DFT results

Formula, System, Method, Remark, Frozen-atom removal energy (to take neutral SiCl far away with every atom frozen) [eV]
hydrogen-terminated silicon (100)-(2×1) with singly capped dimer atoms and 0.8 × 10¹⁴ cm⁻² of chlorine in place of hydrogen, "recoil ejection of SiCl from the surface, SiCl group with 3 Si–Si bonds to the solid and its Si at 1.94 Å below the outermost atom, launched as a whole along the outward normal, 1.18 nm² surface cell, T = 0 K", RPBE on r2SCAN geometries, the same calculation in r2SCAN missed its lab check on differences between elements' cohesive energies, 5.67